bare W(110) slab, bis(acetylacetonato)dioxomolybdenum adsorbed on a full inhibitor layer of (dimethylamino)trimethylsilane (bound by SiMe3(NMe2) → SiC5H14N* + ½ H2; 2.0 per nm²), less one molecule per cell,, 1.48 nm² periodic slab model by transition-state theory on r2SCAN+rVV10 (remark: not checked against measurements; with estimated vibrations) → Arrhenius activation energy of molecular desorption at 250 °C 5.75 eV, log10 of the pre-exponential factor for molecular desorption in s⁻¹ at 250 °C 22.9, log10 of the rate coefficient for molecular desorption in s⁻¹ at 150 °C -45.6, log10 of the rate coefficient for molecular desorption in s⁻¹ at 250 °C -32.5, log10 of the rate coefficient for molecular desorption in s⁻¹ at 350 °C -23.6
amorphous HfO2 surface bearing 6.7 OH groups per nm², (cyclopentadienyl)trimethoxohafnium adsorbed on a full inhibitor layer of (dimethylamino)trimethylsilane (bound by SiMe3(NMe2) + H* → SiC3H9* + C2H7N; 2.5 per nm²), 1.19 nm² periodic slab model by transition-state theory on ωB97M-V//r2SCAN+rVV10 (remark: not checked against measurements; one patch of a glass that a learned potential made; with estimated vibrations) → Arrhenius activation energy of molecular desorption at 250 °C 0.91 eV, log10 of the rate coefficient for molecular desorption in s⁻¹ at 150 °C 7.5, log10 of the rate coefficient for molecular desorption in s⁻¹ at 250 °C 9.6, log10 of the rate coefficient for molecular desorption in s⁻¹ at 350 °C 11.0
bare Ru(0001), tricarbonyl(trimethylenemethane)ruthenium adsorbed on a full inhibitor layer of acetone (bound by acetone → C3H5O* + ½ H2; 4.4 per nm²), 1.57 nm² cell by transition-state theory on r2SCAN+rVV10 (remark: not checked against measurements; it binds more strongly between the inhibitors; rates may be too high at low temperature; with estimated vibrations) → Arrhenius activation energy of molecular desorption at 250 °C 0.61 eV, log10 of the pre-exponential factor for molecular desorption in s⁻¹ at 250 °C 17.6, log10 of the rate coefficient for molecular desorption in s⁻¹ at 150 °C 10.3, log10 of the rate coefficient for molecular desorption in s⁻¹ at 250 °C 11.7, log10 of the rate coefficient for molecular desorption in s⁻¹ at 350 °C 12.6
bare Cu(111), HfCl4 adsorbed on a full inhibitor layer of butylsilane (bound by SiH3(nBu) → SiC4H11* + ½ H2; 6.1 per nm²), less one molecule per cell,, 1.48 nm² cell by transition-state theory on r2SCAN+rVV10 (remark: not checked against measurements; with estimated vibrations) → Arrhenius activation energy of molecular desorption at 250 °C 0.36 eV, log10 of the pre-exponential factor for molecular desorption in s⁻¹ at 250 °C 16.5, log10 of the rate coefficient for molecular desorption in s⁻¹ at 150 °C 12.1, log10 of the rate coefficient for molecular desorption in s⁻¹ at 250 °C 13.0
amorphous SiO2 surface bearing 4.1 OH groups per nm², dicarbonyl(methylcyclopentadienyl)(nitrosyl)molybdenum adsorbed on a full inhibitor layer of acetic acid (bound by AcOH + OH* → C2H3O2* + H2O; 3.4 per nm²), 1.45 nm² periodic slab model by transition-state theory on ωB97M-V//r2SCAN+rVV10 (remark: not checked against measurements; one patch of a glass that a learned potential made; the slab has a lower form; with estimated vibrations) → Arrhenius activation energy of molecular desorption at 250 °C 0.69 eV, log10 of the rate coefficient for molecular desorption in s⁻¹ at 150 °C 9.7, log10 of the rate coefficient for molecular desorption in s⁻¹ at 250 °C 11.3, log10 of the rate coefficient for molecular desorption in s⁻¹ at 350 °C 12.3
bare Mo(110), MoCl5 adsorbed on a full inhibitor layer of benzoic acid (bound by PhCOOH → C7H5O2* + ½ H2; 2.0 per nm²), less one molecule per cell,, 1.54 nm² cell by transition-state theory on optB88-vdW//r2SCAN+rVV10 (remark: not checked against measurements; the adsorbed precursor has a lower state, perhaps behind a barrier; with estimated vibrations) → Arrhenius activation energy of molecular desorption at 400 °C 5.96 eV, log10 of the rate coefficient for molecular desorption in s⁻¹ at 250 °C -39.4, log10 of the rate coefficient for molecular desorption in s⁻¹ at 400 °C -26.6, log10 of the rate coefficient for molecular desorption in s⁻¹ at 550 °C -18.4
bare TiN(100) surface, MoCl5 adsorbed on a full inhibitor layer of benzaldehyde (bound by benzaldehyde → benzaldehyde*; 2.2 per nm²), 1.78 nm² periodic slab model by transition-state theory on rev-vdW-DF2//r2SCAN+rVV10 (remark: not checked against measurements; with estimated vibrations) → Arrhenius activation energy of molecular desorption at 400 °C 3.47 eV, log10 of the rate coefficient for molecular desorption in s⁻¹ at 250 °C -14.2, log10 of the rate coefficient for molecular desorption in s⁻¹ at 400 °C -6.7, log10 of the rate coefficient for molecular desorption in s⁻¹ at 550 °C -2.0